* La₈CuSn₂ in #2, Sb substituting for Sn, substituted fraction x = 1/6: DFT-r2SCAN (remark: doubtful: the result may have an error that comes from the set-up or the analysis) mean dopant–neighbour distance over the 11 closest atoms 3.536 angstrom
* Au₆Cu₅ in #71, Ag substituting for Au (next to 5 Au and 6 Cu), substituted fraction x = 1/18: DFT-r2SCAN mean dopant–neighbour distance over the 11 closest atoms 2.792 angstrom, atomic volume change ΔΩ/Ω0 -0.198 %
* Pd₂In₃ in #164, Ga substituting for In (11-fold site), substituted fraction x = 1/27: DFT-r2SCAN mean dopant–neighbour distance over the 11 closest atoms 2.967 angstrom, atomic volume change ΔΩ/Ω0 -0.612 %
* SrH₂O₂ in #62, Sc substituting for Sr, substituted fraction x = 1/8: DFT-HSE06 mean dopant–neighbour distance over the 11 closest atoms 2.363 angstrom, atomic volume change ΔΩ/Ω0 4.490 %
* Cu2Al3 in P-3m1, Ca substituting for Cu, 1 in 12: DFT-r2SCAN mean dopant–neighbour distance over the 11 closest atoms 3.166 angstrom, atomic volume change ΔΩ/Ω0 5.285 %
* Pt2Al3 in P-3m1, V substituting for Al (11-fold site), 1 in 27: DFT-r2SCAN (remark: doubtful) mean dopant–neighbour distance over the 11 closest atoms 2.808 angstrom
* hexagonal LaBr₃, O substituting for Br, 8.33% O doping: DFT-PBEsol (remark: doubtful: the cells may differ in a second way, such as a distortion that only some of them made, so their differences needn't come from the stated change) mean dopant–neighbour distance over the 11 closest atoms 3.625 angstrom, atomic volume change ΔΩ/Ω0 41.18 %
* δ-Pd₂Al₃, vanadium substituting for Pd, substituted fraction x = 1/18: DFT-r2SCAN mean dopant–neighbour distance over the 11 closest atoms 2.705 angstrom, atomic volume change ΔΩ/Ω0 0.588 %